rev-vdW-DF2 run on alpha-cristobalite SiO2 (101) surface carrying 4.9 × 10¹⁴ single silanols/cm², band of the torsion of OH bonded to Si (one mode per cell) at the reacting site before the step O-HfI3* + NH3 → O-HfI2(NH2)* + HI (earlier: HfI4 binds at O-H and loses I as HI), lateral cell size 1.6 nm² (remark: not checked against measurements) finished: IIR per cell (E ⊥ surface) = 0.0 km/mol
PBEsol run on β-Si3N4(0001) with 6.0 NH2/nm² and 6.0 NH/nm², band of the symmetric N-H stretch of weakly hydrogen-bonded NH2 bonded to Si (5 modes per cell) at the reacting site after the step N-H* + MoF6 → N-MoF5* + HF, lateral cell size 1.5 nm² (remark: not checked against measurements; other bonds also changed, which the equation doesn't show; the product may have lower forms; rough, from few k-points) finished: in-plane IR intensity per cell (x + y) = 460 km/mol
rev-vdW-DF2 run on uncovered (0001) face of ruthenium, band of the symmetric C-H stretch of CH3 bonded to three Ru (one mode per cell) at the reacting site after the step InMe3 → InMe2* + Me*, lateral cell size 1.0 nm² (remark: not checked against measurements; the product may have lower forms) finished: IIR per cell (E ⊥ surface) = 0.0 km/mol
r²SCAN+rVV10 run on Si(111) surface with all other sites capped by H, band of the umbrella of GeH3 bonded to Si (one mode per cell) at the reacting site after the step GeH4(g) → GeH3* + H* (at two neighbouring top atoms (bare Si and bare Si)), lateral cell size 1.2 nm² (remark: not checked against measurements; the product may have lower forms) finished: IIR per cell (E ⊥ surface) = 85 km/mol
PBEsol run on OH-terminated amorphous InGaZnO4 (6.9 OH nm⁻²), band of the rock of SiH3 bonded to O (mixed with the skeletal bend at SiH3 bonded to O; 2 modes per cell) at the reacting site before the step O-SiH3* + H2O → O-SiH2(OH)* + H2 (earlier: SiH3(NiPr2) binds at O-H and loses NiPr2 as HNiPr2), lateral cell size 1.2 nm² (remark: not checked against measurements; one small patch, and a learned potential made the glass) finished: IIR per cell (E ⊥ surface) = 27 km/mol
PBEsol run on (001)-oriented Si0.5Ge0.5 (2×1 surface, H-capped apart from the active site), band of the umbrella of GeH3 bonded to Si (2 modes per cell) at the reacting site after the step Ge2H6(g) → GeH3* + GeH3* (at the two atoms of one dimer (bare Si and bare Si)), lateral cell size 2.5 nm² (remark: not checked against measurements; the product may have lower forms; rough, from few k-points) finished: in-plane IR intensity per cell (x + y) = 250 km/mol
PBEsol run on bare Mo(110), band of the C-C stretch of CH bonded to two C and two Mo (mixed with the bend of CH bonded to two C and three Mo; bend of CH bonded to two C and two Mo; one mode per cell) at the reacting site after the step Pt(MeCp)Me3 → Pt(MeCp)Me2* + Me*, 1.1 nm² cell (remark: not checked against measurements; other bonds also changed, which the equation doesn't show; the product may have lower forms) finished: IIR per cell (E ⊥ surface) = 0.3 km/mol
PBEsol run on hydroxylated m-HfO2(-111) with 2.3 terminal and 2.3 bridging OH groups per nm², band of the O-H stretch of OH bonded to Hf (one mode per cell) at the reacting site before the step O-H* + Hf(OMe)4 → O-Hf(OMe)3* + MeOH, lateral cell size 1.3 nm² (remark: not checked against measurements) finished: IIR per cell (E ⊥ surface) = 10 km/mol